Calculated properties

Ni atom dissolved interstitially in amorphous GeO2, charge state -1, EF at midgap, averaged over the lowest-energy site of each cell; DD-PBE0 on r2SCAN geometries (remark: not checked against measurements; a learned potential made the glass; charge or spin leaves the guest in some cells; an electronic state is unsure); dissolution energy with respect to a free Ni atom: 0.46 eV
IrO2 (P42/mnm), Ga on Ir's site, rich limits set by the pure elements or spontaneous vacancies, ignoring other compounds; RPBE on r2SCAN geometries (remark: not checked against measurements); heat of solution of bulk gallium at the Ir-rich limit: -2.59 eV; heat of solution of bulk gallium at the O-rich limit: -4.42 eV
Pd2Si (P-62m), interstitial C, most stable site, C next to 2 Si and 3 Pd, C taken from diamond; RPBE on rescaled r2SCAN geometries (remark: not checked against measurements); E_sol (no ZPE): 2.40 eV
interstitial Ni in PSG, P/Si = 0.125, charge state +1, EF at midgap, averaged over the lowest-energy site of each cell; DD-PBE0 on r2SCAN geometries (remark: not checked against measurements; the glass is a bond-switching model); dissolution energy with respect to a free Ni atom: -2.67 eV
zirconium disilicide (ZrSi2) (Cmcm), bound F–vacancy pair, with the vacancy on the Si site,, lowest-energy V_Si site, F coordination: 2 Zr + 3 Si, incl. E_f(V_Si), μ_F from HF with H2 released, μ_Si from pure Si; PBEsol on rescaled r2SCAN geometries (remark: not checked against measurements); E_sol (no ZPE): 1.54 eV; E_sol incl. r2SCAN ZPE: 1.47 eV
niobium mononitride (NbN) (P-6m2), iron dopant on a niobium site (FeNb), chemical potentials bounded by the elemental phases or spontaneous vacancy formation, competing compounds not considered; optB86b-vdW on r2SCAN geometries (remark: not checked against measurements); heat of solution of bulk iron at the Nb-rich limit: 2.80 eV; heat of solution of bulk iron at the N-rich limit: 0.13 eV
AlSc (Pm-3m), gallium dopant on a scandium site (GaSc), chemical potentials bounded by the elemental phases or spontaneous vacancy formation, competing compounds not considered; RPBE on r2SCAN geometries (remark: not checked against measurements); heat of solution of bulk gallium at the Sc-rich limit: 0.98 eV; heat of solution of bulk gallium at the Al-rich limit: 0.12 eV
added nickel atom in densified amorphous SiO2, charge state -1, EF at midgap, averaged over the lowest-energy site of each cell; DFT (r2SCAN) (remark: not checked against measurements; the glass is a bond-switching model); heat of solution relative to bulk Ni: 4.47 eV; dissolution energy with respect to a free Ni atom: -0.12 eV